Relaxed structures from a DFT study of interstitial Si at the threading edge (a-type) dislocation in SiC (P63mc)

They can include metastable forms and reference structures, such as a clean host or a free molecule. Learned potentials proposed many of the starting structures, and made any amorphous part.

The defect in the perfect supercell (C240Si241), relaxed in r2SCAN:
481
Lattice="15.3883 -15.992 0 15.3883 15.992 0 0 0 10.0766" pbc="T T T"
Si 13.839 -13.298 0.038
Si 16.943 -13.295 0.044
Si 12.302 -10.643 0.008
Si 15.389 -10.643 0.013
Si 18.477 -10.64 0.01
Si 10.765 -7.987 0.003
Si 13.847 -7.984 0.006
Si 16.93 -7.983 0.006
Si 20.013 -7.985 0.004
Si 9.227 -5.329 0
Si 12.307 -5.326 0.002
Si 15.388 -5.324 0.003
Si 18.47 -5.325 0.002
Si 21.55 -5.328 -0.001
Si 7.69 -2.668 -0.001
Si 10.769 -2.666 0
Si 13.848 -2.665 0.001
Si 16.928 -2.665 0
Si 20.007 -2.666 -0.001
Si 3.11 0.004 0.02
Si 6.16 -0.003 0.001
Si 9.233 -0.005 0.001
Si 12.31 -0.005 0
Si 15.388 -0.005 -0.001
Si 27.669 0.001 0.01
Si 4.625 2.671 0.008
Si 7.696 2.661 0.002
Si 10.772 2.657 -0.001
Si 23.082 2.661 0
Si 26.154 2.669 0.003
Si 6.162 5.334 0.004
Si 9.235 5.322 -0.001
Si 24.617 5.333 0.002
Si 7.699 7.994 -0.001
Si 23.078 7.995 -0.001
C 13.848 13.277 1.825
C 16.925 13.287 1.837
C 13.848 -13.3 1.919
C 16.931 -13.298 1.923
C 12.305 -10.644 1.894
C 15.389 -10.641 1.903
C 18.474 -10.642 1.896
C 10.766 -7.987 1.89
C 13.847 -7.983 1.894
C 16.93 -7.983 1.895
C 20.011 -7.986 1.891
C 6.153 -5.338 1.885
C 9.229 -5.329 1.888
C 12.307 -5.325 1.89
C 15.388 -5.324 1.891
C 18.469 -5.325 1.89
C 21.547 -5.329 1.887
C 24.622 -5.34 1.883
C 4.616 -2.673 1.887
C 7.692 -2.668 1.888
C 10.769 -2.666 1.889
C 13.848 -2.665 1.889
C 16.928 -2.665 1.889
C 20.006 -2.665 1.888
C 23.084 -2.669 1.885
C 26.159 -2.675 1.883
C 3.102 0.005 1.886
C 6.156 -0.004 1.892
C 9.232 -0.005 1.889
C 12.31 -0.005 1.888
C 15.388 -0.005 1.888
C 18.467 -0.004 1.887
C 21.544 -0.004 1.887
C 24.619 -0.005 1.887
C 27.672 0.003 1.875
C 4.617 2.669 1.897
C 7.692 2.66 1.891
C 10.77 2.656 1.888
C 13.849 2.655 1.886
C 16.928 2.655 1.886
C 20.007 2.657 1.887
C 23.085 2.66 1.889
C 26.162 2.667 1.893
C 6.158 5.332 1.892
C 9.231 5.319 1.887
C 12.309 5.314 1.884
C 15.389 5.314 1.883
C 18.468 5.315 1.884
C 21.546 5.321 1.887
C 24.62 5.331 1.891
C 7.696 7.992 1.888
C 10.768 7.976 1.882
C 13.848 7.971 1.879
C 16.929 7.972 1.879
C 20.007 7.979 1.882
C 23.081 7.992 1.888
C 12.305 10.629 1.871
C 15.387 10.623 1.866
C 18.468 10.634 1.874
C 15.384 15.986 1.925
Si 29.186 -0.948 2.442
Si 15.39 -14.195 2.532
Si 13.843 -11.516 2.531
Si 16.936 -11.514 2.535
Si 9.231 -8.883 2.521
Si 12.304 -8.866 2.524
Si 15.389 -8.861 2.528
Si 18.474 -8.864 2.525
Si 21.546 -8.882 2.522
Si 7.692 -6.223 2.518
Si 10.767 -6.211 2.521
Si 13.847 -6.207 2.523
Si 16.929 -6.206 2.523
Si 20.009 -6.21 2.521
Si 23.083 -6.223 2.518
Si 6.154 -3.562 2.518
Si 9.23 -3.554 2.52
Si 21.546 -3.553 2.518
Si 24.62 -3.563 2.515
Si 12.308 -3.55 2.521
Si 15.388 -3.548 2.521
Si 18.468 -3.549 2.52
Si 1.578 -0.935 2.454
Si 4.62 -0.897 2.53
Si 7.694 -0.893 2.521
Si 10.771 -0.891 2.52
Si 13.849 -0.89 2.52
Si 16.928 -0.889 2.519
Si 20.006 -0.89 2.519
Si 23.081 -0.893 2.517
Si 26.154 -0.9 2.524
Si 3.078 1.779 2.526
Si 6.154 1.772 2.523
Si 9.231 1.771 2.52
Si 12.31 1.77 2.519
Si 15.389 1.77 2.518
Si 18.468 1.771 2.518
Si 21.546 1.771 2.518
Si 24.623 1.771 2.519
Si 27.701 1.776 2.52
Si 4.62 4.449 2.525
Si 7.693 4.436 2.521
Si 10.77 4.431 2.518
Si 13.849 4.43 2.516
Si 16.928 4.43 2.516
Si 20.007 4.432 2.517
Si 23.084 4.437 2.52
Si 26.159 4.447 2.522
Si 9.231 7.095 2.517
Si 12.308 7.089 2.514
Si 15.388 7.089 2.512
Si 18.468 7.091 2.514
Si 21.545 7.096 2.517
Si 10.767 9.749 2.511
Si 13.846 9.746 2.506
Si 16.928 9.748 2.506
Si 20.007 9.753 2.513
Si 12.304 12.402 2.495
Si 15.386 12.401 2.473
Si 18.468 12.408 2.5
C 28.999 -1.137 4.248
C 1.729 -1.09 4.277
C 15.401 -13.863 4.408
C 13.82 -11.448 4.424
C 16.964 -11.44 4.426
C 9.234 -8.884 4.415
C 21.543 -8.883 4.416
C 12.297 -8.845 4.418
C 15.389 -8.846 4.422
C 18.481 -8.841 4.419
C 7.698 -6.225 4.413
C 10.767 -6.205 4.415
C 13.847 -6.201 4.417
C 16.929 -6.2 4.417
C 20.009 -6.204 4.415
C 23.076 -6.227 4.412
C 6.165 -3.565 4.412
C 9.233 -3.552 4.414
C 21.541 -3.552 4.412
C 24.605 -3.568 4.409
C 12.309 -3.548 4.415
C 15.388 -3.546 4.415
C 18.466 -3.547 4.415
C 4.625 -0.895 4.426
C 7.696 -0.892 4.415
C 10.771 -0.89 4.415
C 13.849 -0.889 4.414
C 16.927 -0.888 4.414
C 20.004 -0.889 4.413
C 23.077 -0.893 4.412
C 26.141 -0.899 4.42
C 3.061 1.787 4.424
C 6.151 1.773 4.418
C 9.229 1.771 4.415
C 12.309 1.77 4.413
C 15.389 1.77 4.412
C 18.468 1.771 4.412
C 21.548 1.771 4.413
C 24.628 1.772 4.415
C 27.724 1.778 4.418
C 7.69 4.433 4.416
C 10.768 4.429 4.412
C 13.848 4.428 4.41
C 16.929 4.429 4.41
C 20.009 4.431 4.412
C 23.087 4.434 4.414
C 26.162 4.447 4.418
C 4.617 4.451 4.421
C 9.222 7.085 4.411
C 12.305 7.084 4.408
C 15.388 7.084 4.407
C 18.471 7.086 4.408
C 21.552 7.089 4.411
C 10.744 9.722 4.404
C 13.839 9.735 4.402
C 16.934 9.737 4.403
C 20.026 9.731 4.406
C 12.235 12.321 4.388
C 18.523 12.341 4.393
C 15.382 12.374 4.371
Si 15.35 14.858 4.867
Si 12.282 -10.605 5.048
Si 18.499 -10.6 5.05
Si 10.76 -7.975 5.041
Si 13.844 -7.97 5.044
Si 16.933 -7.969 5.044
Si 20.018 -7.973 5.042
Si 6.157 -5.344 5.035
Si 9.228 -5.326 5.039
Si 12.306 -5.32 5.04
Si 15.388 -5.318 5.041
Si 18.47 -5.319 5.04
Si 21.547 -5.325 5.038
Si 24.616 -5.347 5.033
Si 4.625 -2.687 5.035
Si 7.695 -2.669 5.038
Si 10.77 -2.664 5.039
Si 13.848 -2.662 5.039
Si 16.928 -2.662 5.039
Si 20.005 -2.664 5.038
Si 23.078 -2.67 5.035
Si 26.144 -2.692 5.03
Si 3.072 -0.017 5.037
Si 6.159 -0.007 5.042
Si 9.232 -0.004 5.039
Si 12.309 -0.004 5.038
Si 15.388 -0.003 5.038
Si 18.467 -0.003 5.037
Si 21.543 -0.004 5.037
Si 24.614 -0.009 5.038
Si 27.701 -0.031 5.025
Si 4.62 2.669 5.045
Si 7.692 2.659 5.04
Si 10.77 2.656 5.038
Si 13.849 2.656 5.036
Si 16.928 2.656 5.036
Si 20.008 2.657 5.037
Si 23.086 2.659 5.038
Si 26.161 2.664 5.041
Si 6.161 5.333 5.042
Si 9.229 5.316 5.038
Si 12.309 5.313 5.035
Si 15.389 5.313 5.034
Si 18.468 5.315 5.034
Si 21.547 5.318 5.037
Si 24.618 5.331 5.04
Si 7.695 7.99 5.037
Si 10.76 7.962 5.034
Si 13.846 7.966 5.03
Si 16.93 7.968 5.031
Si 20.014 7.967 5.034
Si 23.081 7.991 5.037
Si 12.278 10.585 5.03
Si 15.386 10.611 5.022
Si 18.49 10.598 5.031
Si 13.742 13.161 5.036
Si 17.009 13.186 5.043
Si 13.78 -13.181 5.052
Si 17.006 -13.172 5.057
Si 15.39 -10.607 5.053
Si 15.392 -15.209 5.534
C 13.833 -13.275 6.947
C 12.298 -10.632 6.936
C 15.389 -10.633 6.94
C 18.482 -10.628 6.938
C 10.764 -7.983 6.93
C 13.847 -7.98 6.932
C 16.931 -7.979 6.933
C 20.013 -7.981 6.931
C 6.154 -5.338 6.924
C 9.228 -5.328 6.927
C 12.307 -5.324 6.929
C 15.388 -5.323 6.93
C 18.469 -5.323 6.929
C 21.548 -5.327 6.926
C 24.621 -5.34 6.922
C 4.622 -2.671 6.923
C 7.694 -2.668 6.926
C 10.77 -2.665 6.927
C 13.848 -2.664 6.928
C 16.928 -2.664 6.927
C 20.006 -2.665 6.926
C 23.081 -2.668 6.924
C 26.151 -2.674 6.918
C 3.059 0.01 6.94
C 6.156 -0.002 6.928
C 9.231 -0.004 6.928
C 12.309 -0.005 6.926
C 15.388 -0.005 6.926
C 18.467 -0.004 6.926
C 21.546 -0.004 6.926
C 24.622 -0.003 6.924
C 27.726 0.003 6.93
C 4.62 2.674 6.934
C 7.694 2.661 6.929
C 10.77 2.656 6.926
C 13.849 2.655 6.925
C 16.928 2.655 6.924
C 20.007 2.657 6.925
C 23.085 2.661 6.926
C 26.161 2.671 6.929
C 6.159 5.334 6.931
C 9.231 5.319 6.926
C 12.309 5.315 6.923
C 15.389 5.314 6.922
C 18.468 5.316 6.923
C 21.546 5.32 6.925
C 24.619 5.333 6.929
C 7.696 7.992 6.926
C 10.767 7.973 6.922
C 13.848 7.973 6.918
C 16.928 7.974 6.918
C 20.009 7.977 6.923
C 23.081 7.993 6.926
C 12.3 10.624 6.916
C 15.388 10.639 6.91
C 18.473 10.63 6.918
C 13.788 13.272 6.92
C 16.981 13.28 6.923
C 16.952 -13.269 6.952
C 15.406 -15.763 7.253
Si 15.385 14.25 7.317
Si 26.163 -4.455 7.549
Si 15.388 8.863 7.546
Si 12.287 -12.401 7.574
Si 15.392 -12.4 7.587
Si 18.495 -12.396 7.578
Si 10.759 -9.755 7.565
Si 13.844 -9.751 7.568
Si 20.02 -9.753 7.567
Si 16.935 -9.75 7.569
Si 9.225 -7.102 7.56
Si 12.305 -7.097 7.562
Si 15.388 -7.095 7.563
Si 18.473 -7.096 7.562
Si 21.552 -7.101 7.56
Si 4.611 -4.452 7.552
Si 7.688 -4.444 7.557
Si 10.767 -4.44 7.559
Si 13.847 -4.438 7.56
Si 16.929 -4.438 7.56
Si 20.009 -4.439 7.559
Si 23.087 -4.444 7.555
Si 3.083 -1.787 7.562
Si 6.155 -1.782 7.556
Si 9.231 -1.78 7.559
Si 12.309 -1.779 7.559
Si 15.388 -1.778 7.558
Si 18.467 -1.778 7.558
Si 21.545 -1.779 7.557
Si 24.62 -1.783 7.553
Si 27.692 -1.793 7.557
Si 4.623 0.89 7.558
Si 7.694 0.885 7.561
Si 10.771 0.882 7.558
Si 13.849 0.881 7.557
Si 16.928 0.882 7.557
Si 20.006 0.883 7.557
Si 23.084 0.885 7.558
Si 26.159 0.887 7.551
Si 9.234 3.546 7.559
Si 12.31 3.542 7.556
Si 15.389 3.541 7.555
Si 18.467 3.543 7.556
Si 21.544 3.546 7.557
Si 6.163 3.557 7.563
Si 24.617 3.555 7.56
Si 7.7 6.217 7.559
Si 10.771 6.203 7.556
Si 13.85 6.201 7.553
Si 16.927 6.202 7.553
Si 20.006 6.205 7.555
Si 23.078 6.217 7.558
Si 9.237 8.876 7.554
Si 12.307 8.857 7.551
Si 18.468 8.861 7.552
Si 21.54 8.877 7.555
Si 13.839 11.516 7.552
Si 16.933 11.522 7.553
Si 1.613 0.975 7.696
Si 29.177 0.967 7.684
C 26.164 -4.451 9.445
C 4.611 -4.449 9.448
C 23.088 -4.444 9.45
C 24.623 -1.78 9.448
C 27.696 -1.774 9.446
C 26.148 0.895 9.443
C 15.389 3.54 9.449
C 18.467 3.542 9.45
C 10.772 6.204 9.449
C 13.849 6.2 9.447
C 16.928 6.201 9.447
C 20.005 6.206 9.449
C 9.237 8.878 9.449
C 12.31 8.863 9.443
C 15.388 8.859 9.439
C 18.466 8.866 9.444
C 21.54 8.878 9.45
C 13.851 11.521 9.432
C 16.923 11.526 9.436
C 15.387 14.228 9.38
C 12.303 -12.419 9.466
C 15.39 -12.426 9.477
C 18.478 -12.416 9.47
C 10.764 -9.762 9.458
C 13.848 -9.761 9.462
C 16.931 -9.761 9.463
C 20.015 -9.76 9.459
C 9.226 -7.104 9.453
C 12.307 -7.102 9.456
C 15.388 -7.101 9.457
C 18.471 -7.101 9.457
C 21.551 -7.104 9.453
C 7.688 -4.444 9.451
C 10.767 -4.442 9.454
C 13.848 -4.441 9.454
C 16.929 -4.441 9.454
C 20.009 -4.441 9.453
C 3.08 -1.771 9.452
C 6.153 -1.779 9.452
C 9.23 -1.78 9.453
C 12.309 -1.781 9.453
C 15.388 -1.781 9.453
C 18.467 -1.78 9.452
C 21.546 -1.78 9.451
C 1.585 0.926 9.549
C 4.631 0.896 9.451
C 7.697 0.885 9.455
C 10.772 0.881 9.452
C 13.849 0.88 9.451
C 16.927 0.88 9.451
C 20.005 0.882 9.451
C 23.08 0.885 9.452
C 29.199 0.922 9.538
C 9.234 3.546 9.453
C 12.31 3.541 9.45
C 21.544 3.547 9.451
C 6.161 3.558 9.457
C 24.619 3.556 9.454
C 7.699 6.217 9.453
C 23.079 6.217 9.453
Si 13.87 13.315 10.018
Si 16.905 13.32 10.024
Si 6.149 -5.335 10.073
Si 24.627 -5.337 10.071
Si 4.611 -2.67 10.074
Si 23.086 -2.668 10.073
Si 26.164 -2.672 10.07
Si 0.002 -0.003 10.072
Si 18.467 -0.005 10.075
Si 21.543 -0.004 10.075
Si 24.617 -0.004 10.073
Si 13.849 2.655 10.074
Si 16.928 2.655 10.074
Si 20.006 2.657 10.075
Si 12.311 5.316 10.073
Si 15.389 5.315 10.072
Si 18.466 5.317 10.073
Si 21.543 5.323 10.075
Si 10.773 7.981 10.071
Si 13.849 7.976 10.067
Si 16.927 7.977 10.067
Si 20.003 7.983 10.071
Si 12.314 10.642 10.062
Si 15.388 10.635 10.058
Si 18.461 10.645 10.065

The defect in the perfect supercell (C240Si241, charge -1, net moment 1 μB), relaxed in r2SCAN:
481
Lattice="15.3883 -15.992 0 15.3883 15.992 0 0 0 10.0766" pbc="T T T"
Si 7.696 -8 0.002
Si 6.159 -5.34 0.008
Si 9.232 -5.328 0.002
Si 24.623 -5.328 0.002
Si 4.64 -2.695 0.034
Si 7.695 -2.668 0.008
Si 10.769 -2.663 0.002
Si 23.085 -2.663 0.002
Si 26.16 -2.668 0.008
Si 6.16 -0.002 0.01
Si 9.23 0.002 0.003
Si 12.308 0.002 0
Si 15.387 0.002 -0.001
Si 18.467 0.002 -0.001
Si 21.547 0.002 0
Si 24.624 0.002 0.003
Si 27.695 -0.002 0.01
Si 10.769 2.665 0
Si 13.847 2.663 0.001
Si 16.927 2.663 0.001
Si 20.007 2.663 0.001
Si 23.086 2.665 0.001
Si 12.308 5.328 0.001
Si 15.387 5.326 0.003
Si 18.468 5.325 0.003
Si 21.547 5.327 0.001
Si 10.77 7.992 0.002
Si 13.847 7.985 0.005
Si 16.927 7.984 0.006
Si 20.008 7.985 0.005
Si 15.387 10.645 0.008
Si 18.469 10.645 0.008
Si 12.308 10.652 0.008
Si 13.826 13.298 0.035
Si 16.928 13.283 0.03
Si 3.142 -0.027 0.123
Si 30.713 -0.026 0.124
C 13.839 -13.31 1.863
C 16.927 -13.303 1.872
C 12.309 -10.651 1.879
C 15.379 -10.641 1.857
C 18.475 -10.641 1.857
C 7.696 -7.998 1.89
C 10.77 -7.99 1.884
C 13.845 -7.982 1.877
C 16.927 -7.982 1.874
C 20.009 -7.983 1.877
C 23.084 -7.99 1.884
C 6.159 -5.338 1.896
C 9.232 -5.329 1.89
C 12.308 -5.323 1.885
C 15.387 -5.321 1.881
C 18.467 -5.321 1.881
C 21.546 -5.323 1.885
C 24.622 -5.329 1.89
C 4.63 -2.678 1.915
C 7.695 -2.666 1.896
C 10.77 -2.661 1.889
C 13.848 -2.66 1.886
C 16.927 -2.659 1.885
C 20.007 -2.66 1.886
C 23.084 -2.661 1.889
C 26.159 -2.666 1.897
C 6.156 -0.001 1.897
C 9.23 0.001 1.891
C 12.308 0.002 1.889
C 15.387 0.002 1.888
C 18.467 0.002 1.888
C 21.547 0.002 1.889
C 24.624 0.001 1.892
C 27.699 -0.001 1.898
C 4.627 2.681 1.863
C 7.693 2.669 1.885
C 10.769 2.666 1.888
C 13.848 2.665 1.889
C 16.927 2.664 1.889
C 20.007 2.665 1.889
C 23.085 2.666 1.888
C 26.162 2.669 1.886
C 6.157 5.34 1.878
C 9.231 5.332 1.886
C 12.308 5.328 1.889
C 15.388 5.326 1.891
C 18.467 5.326 1.891
C 21.547 5.327 1.89
C 24.623 5.332 1.886
C 10.77 7.994 1.89
C 13.847 7.988 1.893
C 16.927 7.988 1.894
C 20.008 7.988 1.893
C 15.386 10.648 1.895
C 18.469 10.648 1.895
C 12.308 10.654 1.897
C 13.836 13.315 1.915
C 16.928 13.301 1.899
C 3.103 -0.015 1.961
C 30.752 -0.015 1.962
Si 15.373 -14.19 2.491
Si 13.848 -11.539 2.503
Si 16.927 -11.51 2.471
Si 9.235 -8.883 2.516
Si 12.309 -8.874 2.509
Si 15.385 -8.866 2.499
Si 18.469 -8.866 2.499
Si 21.544 -8.874 2.509
Si 7.696 -6.224 2.523
Si 10.771 -6.215 2.518
Si 13.847 -6.209 2.512
Si 16.927 -6.208 2.51
Si 20.007 -6.209 2.512
Si 23.083 -6.215 2.518
Si 6.162 -3.562 2.535
Si 9.232 -3.552 2.521
Si 24.622 -3.551 2.522
Si 12.308 -3.547 2.516
Si 15.387 -3.545 2.513
Si 18.466 -3.545 2.513
Si 21.546 -3.547 2.516
Si 1.539 -0.921 2.531
Si 7.693 -0.89 2.528
Si 10.769 -0.887 2.521
Si 13.847 -0.885 2.518
Si 16.927 -0.885 2.517
Si 20.007 -0.885 2.518
Si 23.086 -0.887 2.521
Si 26.161 -0.89 2.529
Si 3.093 1.802 2.491
Si 6.154 1.782 2.512
Si 9.23 1.779 2.517
Si 12.308 1.779 2.518
Si 15.387 1.779 2.518
Si 18.467 1.779 2.518
Si 21.546 1.779 2.518
Si 24.624 1.779 2.517
Si 27.7 1.782 2.514
Si 7.691 4.445 2.514
Si 10.768 4.441 2.519
Si 13.847 4.439 2.521
Si 16.927 4.439 2.521
Si 20.007 4.44 2.521
Si 23.086 4.441 2.519
Si 26.163 4.445 2.515
Si 4.617 4.453 2.503
Si 9.231 7.109 2.516
Si 12.308 7.104 2.52
Si 15.387 7.103 2.522
Si 18.467 7.103 2.522
Si 21.547 7.104 2.52
Si 10.77 9.768 2.524
Si 13.846 9.763 2.526
Si 16.927 9.763 2.527
Si 20.008 9.763 2.526
Si 12.304 12.43 2.535
Si 15.38 12.424 2.529
Si 18.474 12.424 2.529
Si 4.639 -0.908 2.562
Si 29.216 -0.907 2.563
C 16.926 -11.457 4.34
C 15.359 -14.16 4.354
C 13.847 -11.53 4.401
C 9.234 -8.884 4.412
C 12.308 -8.873 4.405
C 15.381 -8.854 4.395
C 18.471 -8.855 4.395
C 21.544 -8.873 4.405
C 7.696 -6.223 4.418
C 10.77 -6.213 4.412
C 13.845 -6.203 4.406
C 16.926 -6.202 4.404
C 20.007 -6.203 4.406
C 23.083 -6.213 4.412
C 6.156 -3.56 4.428
C 9.23 -3.552 4.417
C 24.622 -3.552 4.418
C 12.307 -3.546 4.412
C 15.386 -3.544 4.409
C 18.466 -3.544 4.409
C 21.546 -3.546 4.412
C 1.538 -0.949 4.391
C 4.612 -0.892 4.439
C 7.687 -0.887 4.423
C 10.767 -0.885 4.415
C 13.846 -0.884 4.413
C 16.926 -0.883 4.412
C 20.006 -0.884 4.413
C 23.086 -0.885 4.416
C 26.166 -0.887 4.424
C 29.241 -0.891 4.44
C 3.104 1.831 4.354
C 6.154 1.779 4.41
C 9.229 1.778 4.413
C 12.307 1.778 4.413
C 15.386 1.778 4.413
C 18.466 1.778 4.413
C 21.546 1.778 4.414
C 24.623 1.778 4.413
C 27.698 1.779 4.411
C 7.691 4.445 4.409
C 10.768 4.441 4.413
C 13.846 4.44 4.415
C 16.926 4.439 4.416
C 20.006 4.44 4.415
C 23.085 4.441 4.413
C 26.162 4.445 4.409
C 4.617 4.462 4.4
C 9.23 7.108 4.412
C 12.306 7.102 4.415
C 15.386 7.101 4.417
C 18.467 7.101 4.418
C 21.547 7.102 4.415
C 10.769 9.77 4.418
C 13.844 9.761 4.42
C 16.926 9.762 4.422
C 20.009 9.761 4.42
C 12.308 12.432 4.428
C 15.377 12.417 4.418
C 18.476 12.417 4.418
Si 16.926 -13.223 4.887
Si 13.842 -13.309 5.019
Si 12.309 -10.649 5.028
Si 15.381 -10.625 5.013
Si 18.471 -10.625 5.013
Si 7.695 -7.999 5.039
Si 10.77 -7.99 5.034
Si 13.844 -7.977 5.026
Si 16.926 -7.977 5.022
Si 20.009 -7.977 5.026
Si 23.083 -7.99 5.033
Si 6.156 -5.337 5.046
Si 9.231 -5.329 5.039
Si 12.306 -5.321 5.034
Si 15.386 -5.319 5.03
Si 18.467 -5.319 5.03
Si 21.546 -5.321 5.034
Si 24.622 -5.329 5.039
Si 7.689 -2.666 5.046
Si 10.767 -2.661 5.039
Si 13.846 -2.659 5.035
Si 16.926 -2.658 5.034
Si 20.006 -2.659 5.035
Si 23.086 -2.661 5.039
Si 26.163 -2.666 5.047
Si 0.052 0.031 4.995
Si 3.026 0.03 4.993
Si 6.142 0.001 5.047
Si 9.226 0.001 5.04
Si 12.306 0.002 5.037
Si 15.386 0.003 5.036
Si 18.466 0.003 5.037
Si 21.547 0.002 5.038
Si 24.627 0.001 5.04
Si 27.711 0.002 5.048
Si 4.622 2.682 5.018
Si 7.691 2.667 5.034
Si 10.767 2.665 5.037
Si 13.846 2.664 5.038
Si 16.926 2.664 5.038
Si 20.006 2.664 5.038
Si 23.085 2.665 5.037
Si 26.162 2.667 5.034
Si 6.155 5.343 5.027
Si 9.229 5.331 5.035
Si 12.306 5.327 5.038
Si 15.386 5.326 5.04
Si 18.467 5.326 5.04
Si 21.546 5.327 5.039
Si 24.623 5.331 5.035
Si 10.769 7.993 5.039
Si 13.845 7.987 5.042
Si 16.927 7.987 5.043
Si 20.008 7.987 5.042
Si 15.382 10.645 5.047
Si 18.471 10.645 5.046
Si 12.308 10.656 5.046
Si 16.927 13.281 5.03
Si 4.612 -2.671 5.054
Si 13.853 13.322 5.055
Si 1.539 1.137 6.531
C 16.927 -13.098 6.815
C 13.857 -13.316 6.919
C 12.309 -10.65 6.916
C 15.375 -10.616 6.904
C 18.479 -10.616 6.904
C 7.696 -8 6.928
C 10.77 -7.99 6.923
C 13.842 -7.973 6.915
C 16.927 -7.974 6.911
C 20.011 -7.973 6.915
C 23.084 -7.99 6.922
C 6.159 -5.342 6.933
C 9.231 -5.328 6.928
C 12.306 -5.319 6.923
C 15.386 -5.318 6.919
C 18.467 -5.318 6.919
C 21.548 -5.319 6.923
C 24.623 -5.328 6.928
C 4.612 -2.685 6.941
C 7.688 -2.664 6.935
C 10.767 -2.66 6.928
C 13.847 -2.658 6.924
C 16.927 -2.658 6.923
C 20.007 -2.659 6.924
C 23.087 -2.66 6.928
C 26.166 -2.664 6.935
C 3.095 -0.014 6.926
C 6.14 0.001 6.938
C 9.225 0.002 6.929
C 12.306 0.002 6.926
C 15.387 0.002 6.925
C 18.467 0.002 6.925
C 21.548 0.002 6.927
C 24.629 0.002 6.929
C 27.714 0.001 6.939
C 30.759 -0.014 6.929
C 4.609 2.676 6.918
C 7.689 2.667 6.923
C 10.767 2.664 6.926
C 13.847 2.663 6.927
C 16.927 2.663 6.927
C 20.007 2.663 6.927
C 23.087 2.664 6.926
C 26.165 2.667 6.924
C 6.157 5.342 6.915
C 9.231 5.331 6.923
C 12.307 5.325 6.927
C 15.387 5.323 6.929
C 18.467 5.323 6.929
C 21.547 5.325 6.927
C 24.623 5.331 6.924
C 10.769 7.992 6.928
C 13.844 7.981 6.931
C 16.927 7.982 6.932
C 20.01 7.981 6.931
C 15.377 10.629 6.935
C 18.477 10.629 6.935
C 12.307 10.65 6.934
C 16.927 13.227 6.899
C 13.853 13.307 6.942
Si 12.311 -12.427 7.549
Si 15.375 -12.383 7.534
Si 18.479 -12.383 7.534
Si 13.84 -9.746 7.541
Si 16.927 -9.749 7.537
Si 20.014 -9.746 7.541
Si 15.386 -7.093 7.547
Si 18.468 -7.093 7.547
Si 6.155 3.565 7.549
Si 10.77 -9.767 7.553
Si 9.231 -7.105 7.558
Si 12.305 -7.094 7.552
Si 21.549 -7.094 7.552
Si 4.619 -4.46 7.568
Si 7.691 -4.443 7.563
Si 10.767 -4.436 7.558
Si 13.846 -4.434 7.554
Si 16.927 -4.434 7.552
Si 20.008 -4.434 7.554
Si 23.087 -4.436 7.558
Si 26.163 -4.443 7.563
Si 3.039 -1.842 7.591
Si 6.141 -1.783 7.57
Si 9.226 -1.775 7.562
Si 12.306 -1.773 7.558
Si 15.387 -1.773 7.556
Si 18.467 -1.773 7.556
Si 21.548 -1.773 7.558
Si 24.628 -1.775 7.562
Si 27.713 -1.783 7.57
Si 4.614 0.901 7.575
Si 7.685 0.89 7.561
Si 10.765 0.889 7.559
Si 13.846 0.888 7.558
Si 16.927 0.888 7.558
Si 20.008 0.888 7.558
Si 23.089 0.889 7.559
Si 26.169 0.89 7.562
Si 29.24 0.901 7.577
Si 15.387 3.549 7.559
Si 18.467 3.549 7.56
Si 9.229 3.555 7.556
Si 12.307 3.55 7.559
Si 21.547 3.55 7.559
Si 24.625 3.555 7.557
Si 7.696 6.225 7.552
Si 10.77 6.216 7.558
Si 13.846 6.209 7.561
Si 16.927 6.209 7.561
Si 20.008 6.209 7.561
Si 23.085 6.216 7.558
Si 9.235 8.887 7.558
Si 12.309 8.876 7.563
Si 15.383 8.863 7.565
Si 18.472 8.863 7.565
Si 21.546 8.876 7.563
Si 13.847 11.532 7.568
Si 16.927 11.492 7.556
Si 15.426 14.149 7.591
Si 1.539 -0.176 8.233
C 12.308 -12.428 9.44
C 15.39 -12.432 9.426
C 18.464 -12.433 9.426
C 10.77 -9.767 9.446
C 13.845 -9.761 9.434
C 16.927 -9.761 9.431
C 20.009 -9.762 9.434
C 12.307 -7.099 9.446
C 15.387 -7.097 9.442
C 18.468 -7.097 9.441
C 21.547 -7.099 9.446
C 13.847 -4.436 9.448
C 16.927 -4.436 9.446
C 20.007 -4.436 9.448
C 6.158 3.563 9.44
C 7.696 6.225 9.446
C 9.231 -7.105 9.452
C 4.621 -4.461 9.463
C 7.693 -4.444 9.457
C 10.769 -4.438 9.452
C 23.086 -4.438 9.452
C 26.162 -4.444 9.457
C 3.102 -1.811 9.506
C 6.156 -1.78 9.464
C 9.231 -1.775 9.456
C 12.308 -1.774 9.452
C 15.387 -1.773 9.45
C 18.467 -1.774 9.45
C 21.546 -1.774 9.452
C 24.624 -1.775 9.457
C 27.699 -1.779 9.465
C 4.613 0.891 9.469
C 7.691 0.89 9.454
C 10.768 0.889 9.453
C 13.848 0.888 9.452
C 16.927 0.888 9.452
C 20.007 0.888 9.452
C 23.086 0.889 9.453
C 26.163 0.891 9.456
C 29.242 0.891 9.471
C 15.387 3.549 9.454
C 18.467 3.549 9.454
C 9.231 3.555 9.45
C 12.308 3.551 9.453
C 21.547 3.551 9.453
C 24.624 3.555 9.451
C 10.771 6.216 9.452
C 13.848 6.21 9.455
C 16.928 6.209 9.456
C 20.007 6.21 9.455
C 23.084 6.216 9.452
C 9.235 8.887 9.452
C 12.309 8.876 9.457
C 15.387 8.868 9.459
C 18.469 8.868 9.459
C 21.546 8.876 9.457
C 13.846 11.531 9.463
C 16.928 11.519 9.453
C 15.366 14.182 9.507
C 1.539 0.846 9.677
Si 13.846 -13.314 10.064
Si 16.927 -13.316 10.063
Si 12.309 -10.651 10.066
Si 15.386 -10.647 10.051
Si 18.468 -10.647 10.051
Si 10.771 -7.991 10.073
Si 13.847 -7.987 10.066
Si 16.927 -7.986 10.063
Si 20.007 -7.987 10.066
Si 12.308 -5.323 10.073
Si 15.387 -5.322 10.07
Si 18.467 -5.322 10.069
Si 21.546 -5.323 10.073
Si 13.848 -2.661 10.075
Si 16.927 -2.661 10.073
Si 20.007 -2.662 10.075
Si 4.62 2.677 10.064
Si 7.691 2.668 10.074
Si 26.163 2.669 10.075
Si 6.157 5.34 10.066
Si 9.231 5.333 10.074
Si 24.623 5.333 10.075
Si 7.696 8 10.073
